{"compound": "rearranged amorphous Si3N4 with F and NH", "system": "one impact of a neutral 5 eV H atom, 0° incidence, line of flight 1.77 Å from H located 0.7 Å above the top and 1.30 Å from N located at the top, surface temperature 0 K", "method": "r2SCAN molecular dynamics", "remark": "one trajectory, not a mean; a learned potential made the glass", "max. H depth relative to the highest host atom (positive below, negative above) [angstrom]": 0.45, "closest approach d_min of the incident particle to any F atom [angstrom]": 1.36, "closest approach d_min of the incident particle to any H atom [angstrom]": 1.39, "closest approach d_min of the incident particle to any N atom [angstrom]": 1.41, "closest approach d_min of the incident particle to any Si atom [angstrom]": 1.27, "energy of the most energetic Si recoil in the target [eV]": 0.10}